Calculated properties

alpha-Al2O3 [R-3c], substitutional osmium impurity at the aluminum site (OsAl), charge -2, spin 1/2, about C1 symmetry, nucleus: O with 3 Al at 1.75 to 1.86 Å and 1 Os at 2.28 Å, 2.28 Å from the atom with the most spin / HSE06 (remark: this charge is never the stable one) / principal ¹⁷O hyperfine value (smallest in size) -97.5 MHz / principal ¹⁷O hyperfine value (middle in size) -97.6 MHz / principal ¹⁷O hyperfine value (largest in size) -134 MHz / core-polarization part of the isotropic ¹⁷O hyperfine coupling 8.29 MHz
monoclinic Ga2O3, iron–zinc defect pair (FeGa–ZnGa), charge +2, spin 3, on the Ga site with 4 O at a mean 1.84 Å and the Ga site with 6 O at a mean 2.00 Å, about C1 symmetry, nucleus: O with 2 Ga at 1.90 to 2.03 Å and 1 Zn at 1.98 Å, 3.63 Å from the atom with the most spin / HSE06 (remark: the ground state is unsure) / principal ¹⁷O hyperfine value (smallest in size) 4.64 MHz / principal ¹⁷O hyperfine value (middle in size) 4.76 MHz / principal ¹⁷O hyperfine value (largest in size) -47.8 MHz / core-polarization part of the isotropic ¹⁷O hyperfine coupling 15.0 MHz
zircon-type HfSiO4, boron–silicon defect pair (BSi–SiHf), charge 0, spin 1/2, about C1 symmetry, nucleus: O with 1 Si at 1.68 Å and 1 Hf at 2.49 Å, with the most spin / HSE06 (remark: a lower, rearranged state exists) / principal ¹⁷O hyperfine value (smallest in size) 54.3 MHz / principal ¹⁷O hyperfine value (middle in size) 57.1 MHz / principal ¹⁷O hyperfine value (largest in size) -289 MHz / core-polarization part of the isotropic ¹⁷O hyperfine coupling 98.0 MHz
tetragonal TiSrO3, substitutional iridium impurity at the titanium site (IrTi), charge +1, spin 1, about C1 symmetry, nucleus: O with 1 Ir at 1.88 Å, 1 Ti at 2.13 Å and 2 Sr at 2.68 to 2.69 Å, 1.88 Å from the atom with the most spin / HSE06 (remark: some of the distortion may be the host's own) / principal ¹⁷O hyperfine value (smallest in size) 12.4 MHz / principal ¹⁷O hyperfine value (middle in size) -21.4 MHz / principal ¹⁷O hyperfine value (largest in size) -22.2 MHz / core-polarization part of the isotropic ¹⁷O hyperfine coupling 18.3 MHz
ordered Hf0.5Zr0.5O2 [Pc], silicon–oxygen defect pair (Si_Hf–O_i), polar orthorhombic phase, Hf and Zr in alternate (001) planes, charge -1, spin 1/2, about C1 symmetry, nucleus: O with 1 O at 1.98 Å, 1 Hf at 2.04 Å and 2 Zr at 2.16 to 2.20 Å, 1.98 Å from the atom with the most spin / HSE06 (remark: this charge is never the stable one) / principal ¹⁷O hyperfine value (smallest in size) 12.5 MHz / principal ¹⁷O hyperfine value (middle in size) 13.3 MHz / principal ¹⁷O hyperfine value (largest in size) -218 MHz / core-polarization part of the isotropic ¹⁷O hyperfine coupling 66.4 MHz
m-HfO2, niobium–silicon defect pair (NbHf–SiHf), charge -2, spin 1/2, about C1 symmetry, nucleus: O with 1 Si at 1.70 Å and 2 Hf at 2.11 to 2.15 Å, 4.55 Å from the atom with the most spin / HSE06 (remark: may be spin-contaminated) / principal ¹⁷O hyperfine value (smallest in size) 21.4 MHz / principal ¹⁷O hyperfine value (middle in size) 22.5 MHz / principal ¹⁷O hyperfine value (largest in size) 45.2 MHz / core-polarization part of the isotropic ¹⁷O hyperfine coupling -5.44 MHz
bixbyite Y2O3, substitutional silicon impurity at the yttrium site (SiY), charge +2, spin 1/2, on the Y site with 6 O at a mean 2.28 Å, about C1 symmetry, nucleus: O with 1 Si at 1.68 Å and 3 Y at 2.53 to 2.79 Å, 2.92 Å from the atom with the most spin / HSE06 / principal ¹⁷O hyperfine value (smallest in size) 2.23 MHz / principal ¹⁷O hyperfine value (middle in size) 2.34 MHz / principal ¹⁷O hyperfine value (largest in size) -12.8 MHz / core-polarization part of the isotropic ¹⁷O hyperfine coupling 4.02 MHz
monoclinic ZrO2 [P21/c], Mn on Zr's site, charge 0, spin 3/2, about C1 symmetry, nucleus: O with 1 Mn at 2.03 Å and 3 Zr at 2.18 to 2.29 Å, 2.03 Å from the atom with the most spin / HSE06 / principal ¹⁷O hyperfine value (smallest in size) -0.81 MHz / principal ¹⁷O hyperfine value (middle in size) -1.17 MHz / principal ¹⁷O hyperfine value (largest in size) 5.32 MHz / core-polarization part of the isotropic ¹⁷O hyperfine coupling -1.39 MHz
hexagonal La2O3 [P-3m1], Mn on La's site, charge -1, spin 5/2, about C3v symmetry, nucleus: O with 1 Mn at 2.08 Å and 3 La at 2.41 to 2.48 Å, 2.08 Å from the atom with the most spin, mean of 3 alike / HSE06 / principal ¹⁷O hyperfine value (smallest in size) -3.35 MHz / principal ¹⁷O hyperfine value (middle in size) -4.35 MHz / principal ¹⁷O hyperfine value (largest in size) -4.73 MHz / core-polarization part of the isotropic ¹⁷O hyperfine coupling 1.01 MHz
rutile SnO2 [P4_2/mnm], substitutional calcium impurity at the tin site (CaSn), charge -1, spin 1/2, about Cs symmetry, nucleus: O with 2 Sn at 2.12 to 2.14 Å and 1 Ca at 2.37 Å, with the most spin / HSE06 / principal ¹⁷O hyperfine value (smallest in size) 80.1 MHz / principal ¹⁷O hyperfine value (middle in size) 84.2 MHz / principal ¹⁷O hyperfine value (largest in size) -311 MHz / core-polarization part of the isotropic ¹⁷O hyperfine coupling 112 MHz
α-quartz SiO2 [P3221], Hf on Si's site next to Hf on Si's site, charge +1, spin 1/2, about C1 symmetry, nucleus: O with 1 Si at 1.61 Å and 1 Hf at 1.90 Å, 2.51 Å from the atom with the most spin / HSE06 / principal ¹⁷O hyperfine value (smallest in size) 1.44 MHz / principal ¹⁷O hyperfine value (middle in size) 1.83 MHz / principal ¹⁷O hyperfine value (largest in size) -25.7 MHz / core-polarization part of the isotropic ¹⁷O hyperfine coupling 7.38 MHz
bixbyite In2O3, nitrogen–zinc defect pair (NO–ZnIn), charge -1, spin 1/2, on the In site with 6 O at a mean 2.19 Å, about C1 symmetry, nucleus: O with 1 Zn at 2.07 Å and 3 In at 2.18 to 2.24 Å, 2.92 Å from the atom with the most spin / HSE06 / principal ¹⁷O hyperfine value (smallest in size) -4.66 MHz / principal ¹⁷O hyperfine value (middle in size) -5.32 MHz / principal ¹⁷O hyperfine value (largest in size) -19.4 MHz / core-polarization part of the isotropic ¹⁷O hyperfine coupling 3.53 MHz
rutile (TiO2), substitutional tungsten impurity at the titanium site (WTi), charge 0, spin 1, about Cs symmetry, nucleus: O with 1 W at 1.94 Å and 2 Ti at 1.96 to 2.06 Å, 2.06 Å from the atom with the most spin / HSE06 / principal ¹⁷O hyperfine value (smallest in size) -0.21 MHz / principal ¹⁷O hyperfine value (middle in size) 4.33 MHz / principal ¹⁷O hyperfine value (largest in size) 5.15 MHz / core-polarization part of the isotropic ¹⁷O hyperfine coupling -0.96 MHz
rutile GeO2, substitutional gold impurity at the germanium site (AuGe), charge 0, spin 1/2, about C2h symmetry, nucleus: O with 2 Ge at 1.87 to 1.92 Å and 1 Au at 1.96 Å, 1.96 Å from the atom with the most spin, mean of 2 alike / HSE06 / principal ¹⁷O hyperfine value (smallest in size) -6.52 MHz / principal ¹⁷O hyperfine value (middle in size) -6.80 MHz / principal ¹⁷O hyperfine value (largest in size) -14.9 MHz / core-polarization part of the isotropic ¹⁷O hyperfine coupling 1.60 MHz